RuCuZn<sub>6</sub> (Cmmm, no. 65) by DFT-r2SCAN → L* 76, a* 5, b* value -1, CIE 1976 a,b chroma 5
PdAsO<sub>4</sub>·H<sub>2</sub>O (C2/c, no. 15) by DFT-r2SCAN → DOS effective mass m<sub>d</sub>* of the conduction band 8.3 m0, N<sub>C</sub> (300 K) 6e+20 per cm³, energy of the next same-spin conduction band above the lowest conduction band 0.00 eV, hole effective mass m<sub>h</sub>* 4.2 m0, m*<sub>DOS</sub>,h 7.5 m0, N<sub>V</sub> (300 K) 5.2e+20 per cm³
CsYCuBr<sub>6</sub> (P1, no. 1) by r2SCAN+rVV10 → E<sub>form</sub> -1.53 eV/atom
SrCaMnWO<sub>6</sub> (F-43m, no. 216) by DFT-HSE06 → calculated energy gap 2.58 eV
Sm<sub>3</sub>RuO<sub>7</sub> (Amm2, no. 38) by r2SCAN shifted to the HSE06 gap → refractive index along the a axis at 589 nm 2.43, n<sub>b</sub>(589 nm) 2.43, refractive index along the c axis at 589 nm 2.40
W<sub>2</sub>RuIr<sub>5</sub> (Amm2, no. 38) by DFT-r2SCAN → L* 81, a* -1, b* value -2, CIE 1976 a,b chroma 2
Ta<sub>3</sub>Fe (P4/mmm, no. 123) by DFT-r2SCAN → E<sub>form</sub> -0.01 eV/atom
CeThN2Te (I4mm) by DFT-r2SCAN → calculated lowest direct energy gap with spin–orbit effects 0.68 eV